Simulation summary

Compound & Symmetry & Case & Theory & Remark & Result \\
\hline
quartz (SiO2) & P3221 & P-vacancy pair (PSi–VO), charge +1, atom: P with 3 O at 1.55 to 1.56 Å and 1 Si at 2.42 Å, part of the defect & PBEsol ΔSCF on r2SCAN geometries & such values missed their lab check, which had only other elements & P 2p core-level binding energy shift relative to substitutional P on the Si site in charge state +1 -1.16 eV \\
wurtzite GaN & P63mc & P substituting for N (PN), charge 0, atom: P with 4 Ga at 2.20 to 2.21 Å, part of the defect & PBEsol ΔSCF on r2SCAN geometries & such values missed their lab check, which had only other elements & P 2p core-level binding energy shift relative to substitutional P on the Ga site in charge state +2 -5.73 eV \\
zincblende InP & - & P self-interstitial (P_i), charge +1, atom: P with 2 P at 2.22 Å and 1 In at 2.46 Å, part of the defect & r2SCAN ΔSCF & such values missed their lab check, which had only other elements; one k-point can split like atoms by about 0.3 eV & change in phosphorus 2p binding energy from its perfect-crystal value 0.91 eV; initial-state P 2p binding-energy shift with respect to the pristine crystal 0.72 eV; screening contribution to the P 2p binding-energy shift with respect to the pristine crystal 0.19 eV \\
4H-SiC & P63mc & P-C pair (P_Si–C_i), 4H polytype, charge -1, on the Si site with 4 C at 1.89 to 1.90 Å, atom: P with 4 C at 1.62 to 1.83 Å, part of the defect & r2SCAN ΔSCF & such values missed their lab check, which had only other elements & P 2p core-level binding energy shift relative to substitutional P on the Si site in charge state +1 -2.04 eV; initial-state contribution to the P 2p core-level shift relative to substitutional P on the Si site in charge state +1 -1.99 eV; final-state component of the P 2p CLS (vs. P_Si with q = +1) -0.05 eV \\